monoclinic HfO<sub>2</sub> (P2<sub>1</sub>/c), Ta<sub>Hf</sub>-H<sub>i</sub> associate, charge -1, C1 symmetry, local vibrational mode: the 3rd highest of 3 by RPBE at r²SCAN's lattice → harmonic frequency 990 cm^-1
vacant In site near the interface of Al<sub>2</sub>O<sub>3</sub> with In-terminated InP(001), interface 1, upper (001) surface of InP, cation-terminated, adjoining Al<sub>2</sub>O<sub>3</sub>: site 6.5 Å within InP, bonded to 4 P by DFT-r2SCAN (remark: one site in one model; the defect moves or rebonds away from this site; not converged with the cell's size; the same calculation in HSE06 missed its lab check) → thermodynamic charge transition level ε(+1/-3) referenced to the InP valence band maximum 0.88 eV
the aqueous oxidation of the Ge-Ge bond of GeH2(GeH3)-GeH3 (a cluster model of germanium) by H2O2, 2 further explicit waters, etchant at 1 mol/L, one-step oxidation by r²SCAN-D4/SMD//B3LYP-D4 (remark: this method missed its lab check) → complexation free energy at 25 °C (reactant complex minus separated reactants) 26.6 kJ mol⁻¹, G<sub>TS</sub> − G<sub>reactants</sub> (separated reactants) for making 2 Ge-O bonds and breaking Ge-Ge and O-O, at 25 °C 138.8 kJ mol⁻¹, ΔG of the product complex vs. separated reactants (25 °C) -325.3 kJ mol⁻¹
zinc-blende AsGa (F-43m), Se<sub>As</sub>-Vac<sub>Ga</sub> associate, charge -1, spin 1/2, about Cs symmetry, nucleus: Se with 3 Ga at 2.48 Å, part of the defect, 3.8 Å from the atom with the most spin by DD-PBE0 on HSE06 geometries (remark: probably depends on the cell's size; the isotropic part lacks core polarization) → isotropic part of the ⁷⁷Se hyperfine interaction -4.62 MHz, ⁷⁷Se anisotropic HFCC A<sub>dip</sub> (A∥ = A<sub>iso</sub> + 2A_dip) 2.94 MHz
interstitial Ge in H-free amorphous SiOC at 9% C, charge 0 e, most stable site in each amorphous cell, cell-averaged by HSE06 on r²SCAN geometries (remark: not checked against measurements; the glass is a bond-switching model) → solution energy relative to a free germanium atom -2.18 eV
amorphous In-Ga-Zn-O (In:Ga:Zn = 2:1:3), Zn atom (bonded to 4 O; 3.64 Å from the defect) at an O vacancy holding one H (charge -1; as H on metal; the missing O was bonded to 2 In, 1 Ga and 1 Zn; nearest metals In at 1.8 Å, In at 2.2 Å, Ga at 2.4 Å, Zn at 2.8 Å and Zn at 3.4 Å) by DFT-r2SCAN (remark: not checked against measurements; a learned potential made the glass; it may ionize in a larger cell; metals trap two of the electrons, and in HSE06 such forms are almost never as stable as charge +1; includes a lasting rearrangement of the glass; without the cell's charged background, about 0.2 eV higher per unit of positive charge; with the core hole its sign may differ) → initial-state Zn 1s core-level shift (CLS) from the mean Zn binding energy in the defect-free film 0.09 eV, initial-state zinc 1s core-electron binding energy minus that of the same atom without the defect 0.04 eV
otherwise H-covered diamond(001)-2×1, reaction NH2* → NH* + H* (decomposition of an adsorbed fragment; the group's H moves to a surface C atom that is bonded to its site) at the two atoms of one dimer (C-NH2 and bare C), cell cross-section 1.01 nm² parallel to the surface by transition-state theory on ωB97M-V//r²SCAN+rVV10 with a CCSD(T) cluster correction (remark: r2SCAN+rVV10 missed its lab check on barriers) → log10 k<sub>IS</sub>→TS (k in s⁻¹, IS = start of the path) at 700 °C 5.1, log10 k<sub>IS</sub>→TS (k in s⁻¹, IS = start of the path) at 900 °C 6.5, log10 k<sub>IS</sub>→TS (k in s⁻¹, IS = start of the path) at 1100 °C 7.5
reaction MoHCp(CO)3* → MoCp(CO)3* + H* on Mo(110) precovered with 9.1 CO per nm², 1.75 nm² of surface per periodic cell by rev-vdW-DF2 (remark: this method missed its lab check on clean surfaces' barriers) → activation energy from the adsorbed reactant 0.10 eV, ΔΔE_TS (covered − clean, each vs. gas phase) 1.42 eV